DFT results

At the r2SCAN+U level, CuCaO2 [P6122] shows a ΔE_f of -1.9 eV atom⁻¹.
According to r2SCAN, Nb2CaS6 [P-62m] has a ΔE_f of -1.2 eV atom⁻¹.
At the r2SCAN level, AgTh2NaSb2O2 [P-4m2] shows a ΔE_f of -2.0 eV atom⁻¹.
At the r2SCAN+rVV10 level, La3As4 [Fdd2] shows a ΔE_f of -1.4 eV atom⁻¹.
According to r2SCAN+rVV10, PbSr3Se4 [I4/mmm] has a ΔE_f of -2.0 eV atom⁻¹.
According to r2SCAN+rVV10, Sn2Se7 [P-31m] has a ΔE_f of -0.2 eV atom⁻¹.
At the r2SCAN+rVV10 level, FeZnBi2Te5 [C2/m] shows a ΔE_f of -0.1 eV atom⁻¹.
At the r2SCAN+rVV10 level, YMg2O6P [Cmc21] shows a ΔE_f of -3.1 eV atom⁻¹.
At the r2SCAN+rVV10 level, dialuminum triselenide [Cmc21] (ISPIN = 1) shows a ΔE_f of -1.0 eV atom⁻¹. Experiment gives Al2Se3 (monoclinic, Cc) a formation enthalpy of -566.9 kJ/mol, or -1.175 eV/atom (298.15 K).
According to r2SCAN, Ta3N2 [I4/mmm] has a ΔE_f of -1.0 eV atom⁻¹.
According to r2SCAN+U, CaFeScO4 [Pnma] has a ΔE_f of -3.0 eV atom⁻¹.
At the r2SCAN+U+rVV10 level, Sc2CoCuO5 [P3m1] shows a ΔE_f of -2.5 eV atom⁻¹.
According to r2SCAN, Co6B [Pmmn] has a ΔE_f of -0.1 eV atom⁻¹.
At the r2SCAN level, Hf4La3N3 [P1] shows a ΔE_f of -1.1 eV atom⁻¹.
At the r2SCAN+rVV10 level, Cu2RuTe3 [C2/m] shows a ΔE_f of -0.1 eV atom⁻¹.
At the r2SCAN level, Pb7Hg2Mg10Sr2 [I4mm] shows a ΔE_f of -0.2 eV atom⁻¹.
At the r2SCAN level, GaZnMn2 [P4/mmm] shows a ΔE_f of -0.2 eV atom⁻¹.
According to r2SCAN+rVV10, MoAl2GaTe6 [P-42m] has a ΔE_f of -0.3 eV atom⁻¹.
According to r2SCAN+U, NiBF6 [P-1] has a ΔE_f of -2.4 eV atom⁻¹.
At the r2SCAN level, LiMg7Fe8Ge8 [P4mm] shows a ΔE_f of -0.2 eV atom⁻¹.
According to PBEsol, Ni2Zr5Th [Amm2] has a ΔE_f of -0.2 eV atom⁻¹.
According to r2SCAN, BaWF8 [P4/nmm] has a ΔE_f of -3.3 eV atom⁻¹.
At the r2SCAN level, TiTlTe2 [P-3m1] shows a ΔE_f of -0.7 eV atom⁻¹.
At the r2SCANh level, Mg11Ni2Mn7Ge10O40 [R-3m] shows a ΔE_f of -2.3 eV atom⁻¹.
At the r2SCAN+U level, NaCoC2O6 [R-3] shows a ΔE_f of -1.6 eV atom⁻¹.
According to r2SCAN, Bi2SnAgRb [Pmc21] has a ΔE_f of -0.1 eV atom⁻¹.
According to r2SCAN+rVV10, Ga2ZnSiS6 [C2] has a ΔE_f of -0.8 eV atom⁻¹.
According to r2SCAN+U, AlGaGeO5 [P-1] (ISPIN = 1) has a ΔE_f of -2.5 eV atom⁻¹.
According to r2SCAN, Al8Co2Fe2Hf [C2/m] has a ΔE_f of -0.4 eV atom⁻¹.
According to r2SCAN, barium dimolybdate [Cc] has a ΔE_f of -2.5 eV atom⁻¹.
According to r2SCAN, Ru2Fe2Li2O9 [P-3c1] has a ΔE_f of -1.5 eV atom⁻¹.
According to r2SCAN, CuPd2IrMn2 [P4/mmm] has a ΔE_f of -0.3 eV atom⁻¹.